First-principles data

1. NaScZn4N4 (space group P2/m, no. 10): r²SCAN+D3(BJ) volume 11.2 Å³ per atom